Computed values

We ran harmonic transition-state theory on r2SCAN+rVV10//rev-vdW-DF2 on the reaction HiPr-amd* → iPr-amd* + H* on Co/Si-terminated CoSi2(110) (HiPr-amd: N,N'-diisopropylacetamidine, iPr-amd: N,N'-diisopropylacetamidinate) (remark: the same calculation in rev-vdW-DF2 missed its lab check on barriers) and found that its log10(kf/s⁻¹) at 200 °C is 6.3, its log10(kf/s⁻¹) at 300 °C is 7.6, its log10(kf/s⁻¹) at 400 °C is 8.5, its log10 kb (s⁻¹ per site, unit coverages) at 300 °C is 4.6 and its log10 of the reactive uptake coefficient per gas-surface collision at T = 300 °C is 0.0.
When the reaction Mo(Cp)* + O* → Mo(cyclo[CCHCHCHCH])* + OH* on Mo(110) is calculated with harmonic transition-state theory on rev-vdW-DF2 (remark: this method missed its lab check on barriers; the barrier may be far too high, as the path may not begin at the reactant's lowest pose), the log10 of the forward rate coefficient in s⁻¹ per surface site at 200 °C, for unit coverages of the reactants is -2.7, the log10 of the forward rate coefficient in s⁻¹ per surface site at 300 °C, for unit coverages of the reactants is 0.1, the log10 of the forward rate coefficient in s⁻¹ per surface site at 400 °C, for unit coverages of the reactants is 2.0 and the log10 kb (s⁻¹ per site, unit coverages) at 300 °C is 7.1.
When the surface reaction CF2C(O)O_ads → CFC(O)O_ads + F_ads on single-crystal Cu(111) is calculated with harmonic transition-state theory on r2SCAN+rVV10//rev-vdW-DF2 (remark: the same calculation in rev-vdW-DF2 missed its lab check on barriers), the log10(kf/s⁻¹) at 200 °C is 6.5, the log10(kf/s⁻¹) at 300 °C is 7.7, the log10(kf/s⁻¹) at 400 °C is 8.6 and the log10 kb (s⁻¹ per site, unit coverages) at 300 °C is 6.7.
When scission of chemisorbed Mo(CO) into adsorbed Mo and adsorbed CO on Si-terminated Mo3Si(110) is calculated with harmonic transition-state theory on optB88-vdW//rev-vdW-DF2 (remark: the same calculation in rev-vdW-DF2 missed its lab check on barriers; an earlier saddle may be higher), the log10(kf/s⁻¹) at 200 °C is 7.9, the log10(kf/s⁻¹) at 300 °C is 8.6, the log10(kf/s⁻¹) at 400 °C is 9.1 and the log10 kb (s⁻¹ per site, unit coverages) at 300 °C is 9.9.
When SiClCH2CHCH2(ads) → SiCH2CHCH2(ads) + Cl(ads) on Si-terminated RhSi(011) (MnP type, axes b < a < c) is calculated with harmonic transition-state theory on rev-vdW-DF2 (remark: this method missed its lab check on barriers), the log10(kf/s⁻¹) at 200 °C is 10.3, the log10(kf/s⁻¹) at 300 °C is 10.8, the log10(kf/s⁻¹) at 400 °C is 11.2 and the log10 kb (s⁻¹ per site, unit coverages) at 300 °C is 9.1.
When the reaction cyclo[CCCHCHCHCH]* → CHCHCHCHCC* on Mo/N-terminated β-Mo2N(001) is calculated with harmonic transition-state theory on RPBE//rev-vdW-DF2, the log10(kf/s⁻¹) at 200 °C is -0.9, the log10(kf/s⁻¹) at 300 °C is 1.6, the log10(kf/s⁻¹) at 400 °C is 3.3 and the log10 kb(300 °C) in s⁻¹, backward reaction is 6.1.
We ran harmonic transition-state theory on rev-vdW-DF2 on surface decomposition of AlH2Cl* to AlHCl* + H* on the Al termination of Al3Ta(110) (remark: this method missed its lab check on barriers) and found that its log10(kf/s⁻¹) at 200 °C is 6.3, its log10(kf/s⁻¹) at 300 °C is 7.7, its log10(kf/s⁻¹) at 400 °C is 8.6 and its log10 of the reactive uptake coefficient per gas-surface collision at T = 300 °C is 0.0.
When the reaction OH* → H* + O* on Rh(111) is calculated with harmonic transition-state theory on RPBE//rev-vdW-DF2, the log10(kf/s⁻¹) at 200 °C is 4.6, the log10(kf/s⁻¹) at 300 °C is 6.1, the log10(kf/s⁻¹) at 400 °C is 7.1 and the log10 kb (s⁻¹ per site, unit coverages) at 300 °C is 3.1.